Calculated properties

When a Cl atom (in Cl4HOSi2; bonded to Si; one of 4 alike) of the adsorbed product of the step O-Si(SiCl3)Cl2* + H2O → O-Si(SiCl3)Cl(OH)* + HCl (earlier: Si2Cl6 binds at O-H and loses Cl as HCl; SiCl3 = trichlorosilyl) on α-cristobalite SiO2(101) with 4.9 single silanols per nm² (coverage 0.61 per nm²) is calculated with PBEsol ΔSCF on r²SCAN+rVV10 geometries (remark: its lab check passed, but had no case like this; the product may have lower forms), the core-level Cl 2p3/2 binding energy (from the vacuum level of the adsorbate-free surface, calibrated to one measured line) is 206.03 eV. We ran PBEsol ΔSCF on r²SCAN+rVV10 geometries on a Cl atom (bonded to Zn; accepting an H bond from O; one of 2 alike) of intact adsorbed ZnCl2 on hydroxylated (0001) surface of α-Al2O3 with a bridging OH density of 15.3 nm⁻² (areal coverage of 0.73 per square nanometer) (remark: its lab check passed, but had no case like this) and found that its core-level Cl 2p3/2 binding energy (from the vacuum level of the adsorbate-free surface, calibrated to one measured line) is 202.55 eV. We ran PBEsol ΔSCF on r²SCAN+rVV10 geometries on a Cl atom (in ClMoO2; bonded to Mo, and to Hf of the surface) of reacted MoO2Cl2 (split into ClMoO2 (on Hf and O) and Cl (on Hf)) on clean monoclinic HfO2(001) surface (areal coverage of 0.95 per square nanometer) (remark: its lab check passed, but had no case like this; the surface is metastable, as it has a lower form; other products may be lower) and found that its core-level Cl 2p3/2 binding energy (from the vacuum level of the adsorbate-free surface, calibrated to one measured line) is 203.96 eV. When a Cl atom (in Cl3Zr; bonded to Zr) of reacted ZrCl4 (split into Cl3Zr (on Co and Si) and Cl (on Co and Si)) on clean CoSi2(111) surface with Si–Co–Si trilayer termination (areal coverage of 0.91 per square nanometer) is calculated with PBEsol ΔSCF on r²SCAN+rVV10 geometries (remark: its lab check passed, but had no case like this; other products may be lower), the core-level Cl 2p3/2 binding energy (from the Fermi level, calibrated to one measured line) is 198.17 eV. When a Cl atom (bonded to Ga of the surface) of reacted Si2Cl6 (split into Cl5Si2 (on O and Zn) and Cl (on Ga)) on clean a-InGaZnO4 slab (areal coverage of 0.86 per square nanometer) is calculated with PBEsol ΔSCF on r²SCAN+rVV10 geometries (remark: its lab check passed, but had no case like this; one small patch, and a learned potential made the glass; other products may be lower), the core-level Cl 2p3/2 binding energy (from the vacuum level of the adsorbate-free surface, calibrated to one measured line) is 204.64 eV. When a Cl atom (bonded to Hf, and to Al of the surface; one of 4 alike) of intact adsorbed HfCl4 on NiAl(110) (clean surface) (areal coverage of 1.08 per square nanometer) is calculated with r²SCAN ΔSCF on r²SCAN+rVV10 geometries (remark: its lab check passed, but had no case like this), the core-level Cl 2p3/2 binding energy (from the Fermi level, calibrated to one measured line) is 198.78 eV. We ran RPBE ΔSCF on r²SCAN+rVV10 geometries on a Cl atom (in ClMoO2; bonded to Mo, and to Ru of the surface) of the adsorbed product of the step MoO2Cl2 → MoO2Cl* + Cl* on O(2×2)/Ru(0001) surface with hcp-site O at 1/4 ML coverage (areal coverage of 0.99 per square nanometer) (remark: its lab check passed, but had no case like this; the product may have lower forms) and found that its core-level Cl 2p3/2 binding energy (from the Fermi level, calibrated to one measured line) is 198.86 eV. When a Cl atom (bonded to Si of the surface) of reacted SiHCl3 (split into Cl2H2OSi (with OH from the slab, with no bond to the surface) and Cl (on Si)) on (OH + H)/Si(100)-(2×1) (one pair per dimer, all OH on one side of the row) (areal coverage of 0.85 per square nanometer) is calculated with PBEsol ΔSCF on r²SCAN+rVV10 geometries (remark: its lab check passed, but had no case like this; other products may be lower), the core-level Cl 2p3/2 binding energy (from the vacuum level of the adsorbate-free surface, calibrated to one measured line) is 203.53 eV.